First-principles data

crystal	space group	case	theory	result
AlInB$_{2}$Sb$_{4}$	P$\bar{4}$m2	1:1 superlattice	r2SCAN	density of states N(E) averaged over approximately E$_{F}$ ± 0.4 eV 0.082 states/eV per atom
Ga$_{4}$PAsBiSb	Cm	1:1 superlattice	rSCAN	density of states N(E) averaged over approximately E$_{F}$ ± 0.4 eV 0.059 states/eV per atom
NbVO$_{4}$ (niobium vanadium oxide)	Pmn2$_{1}$	2:2 superlattice	PBEsol	density of states N(E) averaged over approximately E$_{F}$ ± 0.4 eV 0.459 states/eV per atom; electron spin polarization in an energy window around E$_{F}$ 62.02 %; highest spin moment of any atom 1.589 μB
Pd$_{2}$SnGe (palladium tin germanide)	Pmn2$_{1}$	-	LDA	density of states N(E) averaged over approximately E$_{F}$ ± 0.4 eV 0.260 states/eV per atom